[r2SCAN meta-GGA] MgIr2Si2 (space group I4/mmm): resistivity–mean free path product along the worst axis = 28.4 ×10⁻¹⁶ Ω m²
[r2SCAN meta-GGA] MoNi8Ir2 (space group P-1): resistivity–mean free path product along the worst axis = 15.1 ×10⁻¹⁶ Ω m², spin polarisation of the current = 2 %